First-principles data

compound	space group	system	theory	calculated energy band gap [eV]
rhombohedral La1 O6 Sc3	R-3	cell parameters taken from YSc3O6	PBEsol	4.05
hexagonal Si1 Sr1 Zn1	P63/mmc	-	HSE12s	0.00